Calculated properties

Within r2SCAN, CNZr$_2$ (space group #166) is found to have a lattice constant a of 3.287 Å and a lattice constant c of 16.15 Å.
VRuO4 (space group P21/c) was studied in LDA, where its density of states within about 0.4 eV of the Fermi level equals 0.839 states/eV per atom.
Within LDA, a neutral selenium vacancy (VSe) (site 4 of 4) in NbSe$_8$W$_3$ (space group #25) (supercell size: 24 atoms, reference: pure elements) (remark: doubtful: it includes the strain energy of another functional's geometry) is found to have a formation energy of 2.87 eV.
Cl$_8$HfZr (space group #3) was studied in optB88-vdW (remark: doubtful), where its hole mass (harmonic mean over directions) equals 1.766 m_e.
Within PBE, a neutral Ca-on-Zn antisite in CaZnPI (space group R3m) (28-atom cell) is found to have a mean outward shift of the defect site's first shell of neighbours of 0.049 Å and a largest shift of a host atom of 0.137 Å.
Within LDA, PtS$_2$Se$_2$Sn (space group #10) is found to have a hole mass (harmonic mean over directions) of 0.433 m_e, a shear modulus (Hill average) of 27.99 GPa, a Young's modulus (Hill average) of 70.08 GPa and a Poisson's ratio (Hill average) of 0.252.
Within MACE-MPA-0 (machine-learned potential), the (101) face of Ta$_2$Si (ditantalum silicide) (space group #140) (7.7 Å slab) is found to have a surface energy of 2.53 J/m2.
The (100) face of MoTaW (space group #42) (6.4 Å slab) was studied in revPBE (remark: doubtful: it includes the strain energy of another functional's geometry), where its surface energy equals 3.57 J/m2.